Simulation summary

When the (01-12) surface of Ta2Zn2N [P-3m1] is calculated with DFT (r2SCAN), the vacuum work function is 4.06 eV. We ran r2SCAN+U+rVV10 on NaCa6MnW8O32 [P1] (remark: the magnetic order is undecided) and found that its largest site-resolved magnetic moment is 3.43 μ_B, its Js is 0.08 T and its E(lowest non-FM order) − E(FM) is 0.0 meV per magnetic atom. We ran r2SCAN+U on Ti3AlO8 [#59] and found that its ρ_calc is 3.71 g/cc and its energy above the lowest-energy combination of other phases is 105 meV atom⁻¹. We ran the study of adsorption in HSE06 (starting from r2SCAN's structures) on the (001) surface of TmMoO4Cl [C2/m] and found that its adsorption energy E_ads of CO calculated with the HSE06 hybrid functional is -0.32 eV, its adsorption energy E_ads of H2O calculated with the HSE06 hybrid functional is -0.78 eV and its HSE06-calculated ΔΔE_ads(CO − H2O) is 0.46 eV. We ran DFT (r2SCAN) on the LiB3N(010) surface [#14] and found that its surface energy σ is 1.36 J m-2. When NbTa2O7F [#8] is calculated with DFT (r2SCAN), the volume is 14.4 Å^3/atom. We ran r2SCAN+rVV10 on the (100) surface of Ag3NbS4 [P-43m] (remark: may be polar) and found that its surface energy σ is 0.60 J m-2. When NbLi5O5 [#12] is calculated with hybrid DFT (HSE06), the calculated smallest valence-to-conduction band separation at the same k-point is 4.77 eV and the calculated Eg (with SOC) is 4.63 eV.